First-principles data

transition-state theory on r2SCAN+rVV10 run on a single Ti adatom on Cu(111) under 1.5% of biaxial tension (remark: not checked against measurements; only a scale, as the barrier is under 3 kT) finished: rate per path of hopping in the easiest direction (25 °C) = 1.1e+12 s⁻¹, rate per path of hopping in the easiest direction (100 °C) = 1.2e+12 s⁻¹, rate per path of hopping in the easiest direction (250 °C) = 1.4e+12 s⁻¹, rate per path of hopping in the easiest direction (400 °C) = 1.5e+12 s⁻¹